Calculated properties

compound, theory, remark, distance to the closest Se atom at the transition state for the easiest surface hop [Å], height above the topmost atom of the clean surface at the saddle point of the lowest-barrier hop [Å], q_Bader at the saddle point of the easiest hop [e], Hirshfeld spin moment (absolute value) of the diffusing adatom at the top of the lowest hopping barrier [Bohr magnetons]
In adatom on single-layer 1T-PtSe2, r2SCAN+rVV10, may depend on the cell and k-mesh, 2.95, 2.30, 0.61, 0.03
lone palladium adatom on monolayer WSe2, r2SCAN+rVV10, -, 2.44, 1.79, 0.06, 0.00